Computed values

DFT-PBEsol run on Ni₄Sn₅Ge₃ [P4̄3m, cubic], +2.4% strain along the [001] axis, no transverse cell relaxation (remark: without LO-TO splitting) finished: maximum zone-center phonon frequency (no LO-TO splitting) = 210 cm⁻¹
DFT-r2SCAN run on Zr2WAu [Fm-3m] (remark: without LO-TO splitting) finished: maximum zone-center phonon frequency (no LO-TO splitting) = 198 cm⁻¹
DFT-PBEsol run on Rb2PdOSe [Imm2], +5.4% shear strain between [010] and [001] (remark: without LO-TO splitting) finished: maximum zone-center phonon frequency (no LO-TO splitting) = 416 cm⁻¹
PET-OMat-S (machine-learned potential) run on HgZnCdSe3 [Cc], +2% uniaxial strain along [010] (remark: without LO-TO splitting) finished: maximum zone-center phonon frequency (no LO-TO splitting) = 190 cm⁻¹